First-principles data

[r²SCAN] Rh at the coincidence interface of Cu(111) with Ru(0001), most stable site, one solute atom per 0.72 nm², matched at 13:12 surface cells, rotated by 16.1°, Ru strained by -2.7% and -2.7% (remark: an idealized interface, with no sites tried inside the Ru): solute-to-nearest-Cu distance for the Rh solute = 2.48 Å, solute-to-nearest-Ru distance for the Rh solute = 2.57 Å, Bader charge on the Rh solute atom = -0.37 e, rhodium solute atomic volume from Voronoi analysis = 12.6 Å^3